{"formula": "In3SbO6", "sg": "R-3", "case": "(0001) surface", "xc": "r2SCAN", "valence band maximum below the vacuum level [eV]": 4.47}
{"formula": "tetragonal Li2BeSiS4", "sg": "I-42m, tetragonal", "case": "temperature: 300", "xc": "r2SCAN", "c-axis κ_lat at room temperature from first-principles Boltzmann transport (r²SCAN) [W m⁻¹ K⁻¹]": 14.65}
{"formula": "Ti4B2C2O", "sg": "P63/mmc", "xc": "phonons alone in r2SCAN, at 300 K", "electron mean free path λ at room temperature (r2SCAN) [nm]": 11.3}
{"formula": "Sr2ThNb2WO12", "sg": "C2/c", "xc": "r2SCAN", "ΔHf [eV per atom]": -3.20}
{"formula": "TiAu3", "sg": "Pmmn", "case": "start: r²SCAN", "xc": "G₀W₀@r2SCAN", "G0W0 electron lifetime at 2 eV [fs]": 1.5, "electron IMFP at 2 eV (G0W0) [nm]": 0.9, "G0W0 hole lifetime at 2 eV [fs]": 6.7, "G0W0 hole inelastic mean free path at 2 eV [nm]": 3.1, "electron IMFP at 5 eV (G0W0) [nm]": 0.8}
{"formula": "TlTiVO5", "sg": "Pna21", "xc": "r2SCAN+U", "rigidity modulus [GPa]": 34, "Young's modulus E [GPa]": 84}
{"formula": "rhombohedral Pb8NiSi6O21", "sg": "R-3c, rhombohedral", "xc": "HSE06", "calculated direct gap Eg^dir [eV]": 4.43}
{"formula": "monoclinic PbCu2O2", "sg": "C2/c, monoclinic", "case": "temperature: 300", "xc": "Boltzmann equation in PET-MAD, on a structure that the potential relaxed and DFT didn't", "coherence (tunnelling) conductivity normalised to total κL at room temperature (BTE, MLIP force constants) [%]": 5.25, "fraction of the scattering of heat-carrying phonons arising from four-phonon (4ph) processes at room temperature in a Boltzmann transport calculation with a machine learning interatomic potential (MLIP) [%]": 20.7, "phonon MFP at 50% of cumulative κL at room temperature from the Boltzmann transport equation with an MLIP [nm]": 18.4, "300 K lattice thermal conductivity (LTC) along a from the Peierls–Boltzmann equation using a machine-learned potential [W m⁻¹ K⁻¹]": 2.55, "lattice thermal conductivity κb at room temperature from BTE calculations with an ML potential [W m⁻¹ K⁻¹]": 2.78, "κph ∥ c (300 K, BTE, ML potential) [W m⁻¹ K⁻¹]": 3.28}
{"formula": "CaMgCoH6", "sg": "F-43m", "xc": "r2SCAN", "volume [Å^3/atom]": 8.2}
{"formula": "Tl2HfSi3O9", "sg": "P63/m", "xc": "r2SCAN", "bulk modulus K [GPa]": 75}
{"formula": "monoclinic Ca4LaBiTa2O12", "sg": "P21, monoclinic", "xc": "r2SCAN", "rigidity modulus [GPa]": 65}
{"formula": "Ca7Ge2Bi2", "sg": "R-3m", "xc": "r2SCAN", "ΔHf [eV per atom]": -0.86}
{"formula": "Sr7Y2O10", "sg": "R-3m", "xc": "r2SCAN+rVV10", "volume [Å^3/atom]": 16.1}
{"formula": "tetragonal mercury indium selenide", "sg": "P-42m, tetragonal", "case": "temperature: 600, bands: hse06, carriers: holes, doping: 19", "xc": "phonons at Γ and the response to a field (r2SCAN+rVV10)", "ε_static as supplied to AMSET": 13.3, "ħω_po [meV]": 17}
{"formula": "calcium metagermanate garnet", "xc": "Boltzmann equation in r2SCAN", "relative coherence contribution to the lattice thermal conductivity at room temperature (BTE, r2SCAN) [%]": 17.42, "mean fractional phonon linewidth at room temperature from r²SCAN Boltzmann transport calculations [%]": 1.42}
{"formula": "ZrO2", "sg": "Pbca", "measured": "ZrO2 (baddeleyite, P21/c): density = 5.89 g/cm³ (specific gravity); ZrO2 (phase not stated): cohesive energy = 7.7 eV per atom (heat of atomization, solid oxide)", "xc": "r2SCAN", "theoretical density [g/cm³]": 5.11, "formation energy with respect to competing phases [meV atom⁻¹]": 61, "cohesive energy [eV per atom]": 7.47}
{"formula": "monoclinic MgW2O7", "sg": "P21/m, monoclinic", "xc": "r2SCANh", "calculated energy band gap [eV]": 4.19}
{"formula": "orthorhombic ZnGaSnAs3", "sg": "C2221, orthorhombic", "xc": "r2SCAN+rVV10", "ΔHf [eV per atom]": -0.31}
{"formula": "Fe2GeS4", "sg": "I-4", "xc": "r2SCANh", "ΔHf [eV per atom]": -0.60}
{"formula": "monoclinic AgScV2Te4", "sg": "P21/m, monoclinic", "xc": "r2SCAN", "bulk modulus K [GPa]": 45}
{"formula": "orthorhombic dicalcium stannate", "sg": "Pbam, orthorhombic", "xc": "r2SCAN", "ΔHf [eV per atom]": -2.73}
{"formula": "CuAu-ordered In0.5Ga0.5P", "xc": "r2SCAN", "theoretical density [g/cm³]": 4.47, "formation energy with respect to competing phases [meV atom⁻¹]": 29, "cohesive energy [eV per atom]": 3.43}
{"formula": "marcasite-type copper diselenide", "xc": "vdW-DF-cx", "magnetization M [Bohr magnetons per atom]": 0.00}
{"formula": "tetragonal gold monoiodide", "sg": "P4/nmm, tetragonal", "xc": "HSE06 with spin-orbit coupling", "calculated energy band gap [eV]": 0.67}